Computed values

HSE gives a Ga atom occupying a Si lattice site paired with a Cl atom occupying a C lattice site in 4H-SiC (4H polytype, charge +1, spin 1/2, on the hexagonal site of C and the hexagonal site of Si, about Cs symmetry, nucleus: Cl with 3 Si at 2.22 to 2.47 Å and 1 Ga at 2.36 Å, part of the defect, 2.47 Å from the atom with the most spin) (remark: the isotropic part lacks core polarization; in a test radical the isotropic part was over 25% off the all-electron value) a smallest-magnitude principal component of A(³⁵Cl) of 63.1 MHz, a ³⁵Cl principal hyperfine coupling constant of intermediate magnitude of 63.5 MHz and a largest-magnitude principal value of the ³⁵Cl hyperfine tensor of 68.8 MHz. harmonic transition-state theory on rev-vdW-DF2 gives the reaction Ni(CH2CHCH)(Cp)* → Ni(Cp)* + CH2CHCH* on Ni-terminated δ-Ni2Si(100) (axes b < a < c) (remark: this method missed its lab check on barriers; an adsorbate's ring lies on the surface, and has nearly left its metal) a 200 °C forward rate constant, log10(k/s⁻¹) of 9.3, a 300 °C forward rate constant, log10(k/s⁻¹) of 10.0 and a 400 °C forward rate constant, log10(k/s⁻¹) of 10.5. HSE06+D3(BJ)//r2SCAN+rVV10 gives the Ni_4 cluster on the clean wurtzite ZnO(10-10) surface (most stable cluster geometry obtained, surface reaction not included) (remark: the same calculation in r2SCAN+rVV10 missed its lab check; the flat form isn't level) a per-atom atomization energy of the supported cluster, to free atoms and the bare surface of 2.61 eV and a fragmentation energy into adsorbed clusters of 2 and 2 atoms of 0.03 eV. HISS gives an O vacancy with added H near the interface of monoclinic HfO2(001) on amorphous SiO2 (2.0 Å into the a-SiO2 from interface 1) (remark: one site in one model; the passivant doesn't stay bonded at the defect; includes a wider rearrangement of the stack; the same calculation in HSE06 missed its lab check) a height of the +3/+1 charge-state transition level above the valence band maximum of monoclinic HfO2 of 3.36 eV. r2SCAN+rVV10 predicts that a single Cu adatom on two layers of pseudomorphic Co on Rh(111) (remark: this method missed its lab check on metal adatoms; a lower site may have been missed; the adatom is metastable, as it's lower once it enters or rearranges the surface; the added element's arrangement is assumed) has an adsorption energy referenced to the isolated gas-phase atom (negative if bound) of -3.431 eV. r²SCAN gives an O atom (bonded to 1 In and 2 Ga; 3.21 Å from the defect) at interstitial H (charge -1; as a hydroxyl; nearest metals In at 2.6 Å, In at 2.6 Å, In at 2.8 Å, In at 2.9 Å and In at 3.3 Å) in amorphous In-Ga-O with In:Ga = 2:1 (remark: such values missed their lab check; a learned potential made the glass; metals trap two of the electrons, and in HSE06 such forms are almost never as stable as charge +1) a ¹⁷O NMR quadrupolar coupling parameter C_Q of 4.86 MHz and a quadrupolar asymmetry parameter η_Q of 0.60. TASK predicts that a vacancy on the Ga site near the interface of SiO2 and GaN (1-100) (6.2 Å from the interface 2 plane, in GaN, coordinated to 4 N) (remark: one site in one model; a broken-symmetry spin state; the same calculation in HSE06 missed its lab check) has an effective U for charge state 0 of 0.84 eV. r²SCAN predicts that an O atom (bonded to 1 In, 1 Ga and 1 Zn; 2.80 Å from the defect) at interstitial H (charge -1; as H on metal; nearest metals In at 1.9 Å, In at 2.1 Å, Ga at 2.8 Å, In at 3.0 Å and Ga at 3.0 Å) in amorphous multicomponent oxide with In, Ga and Zn cations in a mole ratio of 1:4:1 (remark: not checked against measurements; a learned potential made the glass; usually not the lowest form at this charge; without the cell's charged background, about 0.2 eV higher per unit of positive charge; with the core hole its sign may differ) has an initial-state O 1s core-level binding energy shift relative to the O average in the defect-free film of -0.39 eV and an initial-state chemical shift of the O 1s XPS binding energy from the same atom's defect-free value of -0.22 eV. r²SCAN predicts that an O atom (neighbours Zn at 1.89 Å (which has 3 O), Zn at 1.99 Å (4 O), In at 2.22 Å (4 O), In at 2.35 Å (6 O); 2.11 Å from the defect) at an O vacancy with one H 3.6 Å away (charge 0; as H on metal; the missing O was bonded to 2 In and 2 Zn; the metals nearest to the vacant site are In at 1.9 Å, In at 2.2 Å, Zn at 2.3 Å, Zn at 2.5 Å and In at 3.5 Å) in amorphous In-Ga-Zn oxide (In:Ga:Zn = 1:1:4) (remark: not checked against measurements; a learned potential made the glass; it may ionize in a larger cell; this form is never the stable one in HSE06) has a ¹⁷O a_iso of -40.7 MHz, a ¹⁷O hyperfine coupling A_xx (smallest-magnitude principal value) of -28.7 MHz, an intermediate-magnitude principal component of the oxygen-17 hyperfine interaction of -28.8 MHz and a ¹⁷O hyperfine coupling A_zz (largest-magnitude principal value) of -64.6 MHz. r2SCAN ΔSCF on HSE06 geometries gives an O atom (bonded to 1 H at 1.02 Å, 1 Ga at 1.84 Å and 1 Hf at 2.15 Å; bonded to the added H; at the interface) at an O vacancy with added 2 H (charge +4; 1.8 Å into the amorphous HfO2 from the interface) in a stack of bilayer of a-HfO2 on top of a-InGaZn4O7 (remark: atoms' shifts narrowly missed their lab check; one small model of the interface; includes a wider rearrangement of the stack; the passivant doesn't stay bonded at the defect) an E_B(O 1s, with defect) − E_B(O 1s, same atom without defect) of 1.88 eV. r²SCAN gives a Zn atom (bonded to 4 O; 3.69 Å from the defect) at an O vacancy (charge 0; the missing O was bonded to 2 Ga and 1 Zn; nearest metals Ga at 1.5 Å, Ga at 1.6 Å, Zn at 1.6 Å, Zn at 3.7 Å and Ga at 3.8 Å) in amorphous Ga-Zn-O with Ga:Zn = 2:1 (remark: not checked against measurements; a learned potential made the glass; with the core hole its sign may differ) an initial-state Zn 1s core-level binding energy shift relative to the Zn average in the defect-free film of 0.02 eV and an initial-state chemical shift of the Zn 1s XPS binding energy from the same atom's defect-free value of 0.03 eV. r²SCAN predicts that a Hf atom occupying an Al lattice site paired with a Ga atom occupying an Al lattice site in sapphire (Al2O3) (charge -1, atom: Ga with 3 O at 1.93 Å, part of the defect) has a ground-state q_Bader(Ga) of 1.02 e. PBEsol at r2SCAN's lattice predicts that a H interstitial defect paired with an O vacancy in ZrSiO4 [I41/amd] (charge -3, C1 symmetry, local vibrational mode: the 2nd highest of 3) has a harmonic vibrational frequency of 1183 cm⁻¹. PBEsol on rescaled r2SCAN geometries gives a freestanding 3.94-nm-thick (0001)-oriented thin film of Ti [P63/mmc] (thickness of 17 atomic planes) (remark: functionals differ widely on its moments) a DOS at E_F of 1.09 states/(eV atom). HSE gives Zn on the Ga site paired with Ga on the Zn site in InGaZnO4 [P2/m] (cation-ordered structure, total magnetic moment 1 μB for q = +1 and 0 μB for q = 0, metastable configuration at q = +1) a transition level ε(0/+) measured from the VBM of 0.16 eV and a transition level ε(0/+) measured down from the CBM of 2.86 eV. rev-vdW-DF2 predicts that the band of the antisymmetric Ti-Cl stretch of Cl bonded to Hf and Ti (mixed with the antisymmetric Hf-O stretch of OH bonded to two Hf; one mode per cell) at the reacting site after the step O-H* + TiCl4 → O-TiCl3* + HCl on hydroxylated monoclinic HfO2(-111), with 2.3 terminal OH and 2.3 bridging OH per nm² (1.3 nm² cell) (remark: the product may have lower forms) has a mean length of the bonds involved in the stretch of 2.333 Å.